Computed values

Task: estimate the rev-vdW-DF2 result for OSiO_ads → SiO_ads + O_ads on aluminum-terminated theta-phase CuAl2(001) (remark: not checked against measurements; the surface itself rearranges).
Answer: reaction energy (each species adsorbed separately) -0.17 eV

Q: What does r2SCAN+rVV10 give for the reaction SiHCl* → Si* + HCl(g) (elimination from an adsorbed fragment; the group's Cl leaves with one of its own H atoms) bridging the two atoms of one dimer (Ge and Ge) on otherwise clean silicon (001)-(2×1) surface whose top atomic layer is germanium (2.36 nm² surface cell) (remark: not checked against measurements)?
A: The reaction energy (to the separated products) is 2.35 eV, the reaction energy (to the adsorbed products, before desorption) is 2.00 eV and the desorption energy of the gaseous product is 0.35 eV.

Task: estimate the RPBE//rev-vdW-DF2 result for the reaction SiBr* → Br* + Si* on Si-terminated C49-TiSi2(021) (axes a < c < b) (remark: not checked against measurements).
Answer: reaction energy (each species adsorbed separately) 0.01 eV

Task: estimate the r2SCAN+rVV10//rev-vdW-DF2 result for dissociation of adsorbed Al(CH3)3I into Al(CH3)3* and I* on Al-terminated Al3Ta(110) (remark: this method puts whole depositions too far uphill).
Answer: reaction energy (each species adsorbed separately) -0.67 eV

Task: estimate the r2SCAN on r2SCAN+rVV10 geometries result for the reaction Si-O + HBr → Si-Br + H-O of one molecule with one Si-O bond in amorphous SiO2 network (one bond selected for low ETS, r = 1.63 Å, CN(attacked Si) = 4 O, CN(leaving O) = 2 Si, θ(Si–O–Si) = 122°) (remark: the same calculation in r2SCAN+rVV10 missed its lab check on reaction energies; a learned potential made the glass).
Answer: reaction energy (from the free gas and the empty glass, negative if favourable) 0.77 eV

Task: estimate the rev-vdW-DF2//r2SCAN+rVV10 result for the reaction acetone → acetone* (bound by its C and its O) on amorphous Al2O3 with 7.2 OH per nm² (1.11 nm² cell) (remark: not checked against measurements; one patch of a glass that a learned potential made; the slab has a lower form).
Answer: reaction energy (from the separated reactants to the adsorbed products, with the surface annealed) -0.70 eV

Q: What does r2SCAN+rVV10//rev-vdW-DF2 give for the reaction CC(CF3)O* → CF3CO* + C* on Ir(111) (remark: not checked against measurements)?
A: The reaction energy (each species adsorbed separately) is -0.22 eV.

Task: estimate the optB88-vdW//r2SCAN+rVV10 result for the reaction O-H* + Mo(PhEt)2 → O-Mo(PhEt)(PhEt·H)* (Mo(PhEt)2 = bis(ethylbenzene)molybdenum) on amorphous Ta2O5 with 4.7 OH per nm² (1.27 nm² cell) (remark: not checked against measurements; one patch of a glass that a learned potential made; the path runs on past a lower product; the slab has a lower form).
Answer: reaction energy (from the separated reactants to the adsorbed products) -1.13 eV

Q: What does RPBE//rev-vdW-DF2 give for the reaction AlH2(N(CH3)3)* → AlH2* + N(CH3)3* on Al/Co-terminated CoAl(110) (remark: this method puts whole depositions too far uphill)?
A: The reaction energy (each species adsorbed separately) is 0.33 eV.

Task: estimate the optB88-vdW//rev-vdW-DF2 result for the reaction RuCl4* + H* → RuCl3* + HCl* on Al-terminated RuAl(100) (remark: this method puts whole depositions too far uphill; a bond is so stretched that an adsorbate may be little more than its pieces).
Answer: reaction energy (each species adsorbed separately) 1.69 eV

Task: estimate the r2SCAN+rVV10 result for the reaction HfCpCl3 → C5H4Cl3Hf* + H* (by C-H scission; HfCpCl3 = trichloro(cyclopentadienyl)hafnium) on bare W(110) slab (1.13 nm² supercell) (remark: not checked against measurements).
Answer: reaction energy (from the separated reactants to the adsorbed products) -4.07 eV

Task: estimate the rev-vdW-DF2 result for the reaction BH2F* → BH2* + F* on Mo(321) (remark: not checked against measurements).
Answer: reaction energy (each species adsorbed separately) -1.24 eV